Within DFT (r2SCAN), the Ta₅Ni₈ (011̄2) surface (R3̄m, no. 166) (treated as non-magnetic) is found to have a work function φ of 4.6 eV.
Within DFT (r2SCAN), the ordered Zr₀.₅Ti₀.₅N (1 1 0) surface (P4/mmm, no. 123) is found to have a work function φ of 2.2 eV.
Within rev-vdW-DF2, the (0001) surface of 1T-NbTe2 (P-3m1) is found to have a work function φ of 4.8 eV.
Within DFT (r2SCAN), the Sc₂Ni₆Ge (1 1 2̄) surface (C2/m, no. 12) (treated as non-magnetic) is found to have a work function φ of 4.3 eV.
the HfNb₂B₄ (0 1 5) surface (Immm, no. 71) was studied in DFT (r2SCAN), where its work function φ equals 4.4 eV.
Within DFT (r2SCAN), the WSi (1 1 0) surface (P4/nmm, no. 129) is found to have a work function φ of 4.5 eV.
Within DFT (r2SCAN), the LiIrO₃ (0 1 0) surface (Pmma, no. 51) is found to have a work function φ of 5.2 eV.
the Ta₂Ir (0 0 1) surface (P4₂/mnm, no. 136) was studied in DFT (r2SCAN), where its work function φ equals 4.1 eV.
Within DFT-LDA, the (10-1) surface of Zr2NiGe2 (C2/m) (no spin) is found to have a work function φ of 4.2 eV.
the La₃Pd₄ (32̄1̄2) surface (R3̄, no. 148) was studied in DFT (r2SCAN), where its work function φ equals 3.0 eV.
The (101) surface of Pt2CuIn (P4/mmm) was studied in DFT (r2SCAN), where its work function φ equals 4.7 eV.
Within DFT (r2SCAN), the Sr₂Cu₃Sn₅ (1 3 0) surface (Ibam, no. 72) is found to have a work function φ of 3.6 eV.
Within DFT (r2SCAN), the (0001) surface of YNiP (P63/mmc) (no spin) is found to have a work function φ of 2.6 eV.
The (101) surface of Sc3OsC4 (Immm) was studied in r²SCAN+rVV10, where its work function φ equals 2.9 eV.
Within DFT (r2SCAN), the SrTh₃N₄ (0001) surface (P6₃/mmc, no. 194) is found to have a work function φ of 3.0 eV.
The (201) surface of ScPtAl (Pnma) was studied in DFT (r2SCAN), where its work function φ equals 3.8 eV.